Calculated properties

r2SCAN+rVV10 predicts that one Rh atom on suspended single-layer 1H-WS2 with one O substituting for S on the upper side (at the saddle point for penetration through the sheet) has a r_min(Rh–W) of 2.32 Å and an energy penalty for distorting the sheet of 7.52 eV.